First-principles data

Calculations on monoclinic TlGa2I3(102) surface in P2_1/m with r2SCAN+rVV10 yield a surface energy per unit area of 0.3 J/m^2. With r2SCAN, from the elastic constants, we obtain for Mo2O3(PO4)2 in Fmm2 a longitudinal elastic wave velocity of the polycrystalline aggregate of 6.33 km/s, a v_t (polycrystal) of 2.89 km/s and an elastic Debye temperature of 369 K. Calculations on tetragonal NbMo2Al in P4_2/mmc with r2SCAN, for the best-conducting or the mean polarisation (remark: above a zero of ε1 at 0.50 eV that is too damped to count) yield a lowest plasmon excitation energy (polarization-averaged or polarized along the best-conducting direction) of 20.41 eV. Calculations on cubic Ba4Cu7Sn19 in I-43m with r2SCAN+rVV10 yield an atomic volume of 28 Å3/atom. With r2SCAN0, we obtain for Hf2ZrO6 in C2/m a calculated min. direct gap of 7.53 eV, a ρ of 6.95 g cm⁻³ and an E_compound − E_competing phases of 93 meV per atom. Calculations on Ga4O3(AsO4)2 in P1 with r2SCAN+D4 yield a formation energy of -1.7 eV/atom. With r2SCAN, we obtain for tetragonal Cu3Zn in I4/mmm a bulk modulus B_0 of 149 GPa. With r2SCAN, we obtain for Tl2MgNiAl10F36 in P-1 a modulus of rigidity (G) of 55 GPa and a tensile modulus of 124 GPa. Calculations on monoclinic ordered NaSn0.5Ge0.5I1.5Br1.5 in P2_1/m with r2SCAN yield a r2SCAN-calculated ε_inf of 4.44. With r2SCAN+rVV10, we obtain for monoclinic SiAsPS6 in Cc a ρ of 2.52 g cm⁻³, an E_compound − E_competing phases of 88 meV per atom and a cohesion energy of 3.64 eV/atom. With r2SCAN+rVV10, we obtain for Sr2RuC18H18Br4Cl2 in P-1 a ρ of 2.79 g cm⁻³, an E_compound − E_competing phases of 81 meV per atom and a cohesion energy of 4.88 eV/atom. Calculations on rhombohedral IrTe in R-3m with r2SCAN+D4 yield a bulk modulus B_0 of 68 GPa. Calculations on monoclinic YThB5 in P2_1/c with r2SCAN yield an atomic volume of 13 Å3/atom. With r2SCAN+rVV10, we obtain for orthorhombic Ba2Ge2Te5(101) surface in Pna2_1 a surface energy per unit area of 0.5 J/m^2. With Boltzmann equation in r2SCAN, with In's mass set to 24.3, we obtain for monoclinic In2P12N21 in C2/m (temperature: 300, mass of: In, mass: 24.3) a r²SCAN BTE mode-averaged phonon linewidth normalized by frequency at 300 K with mass substitution on one element of 1.12 %, a coherence fraction κ_C/(κ_P + κ_C) at 300 K from r2SCAN BTE calculations with one element's mass modified of 7.65 %, a four-phonon contribution to the total scattering rate of heat-carrying phonons at 300 K with one element's mass modified (BTE, r2SCAN) of 8.0 % and a Λ_50 at 300 K (phonon BTE, r2SCAN, mass of one element changed) of 118.4 nm. Calculations on monoclinic Cd2NiO4 in C2/m (temperature: 600, bands: hse06, carriers: holes, doping: 19) with strained cells' levels (r2SCAN, without spin-orbit coupling) yield a valence-band deformation potential of 2.6 eV.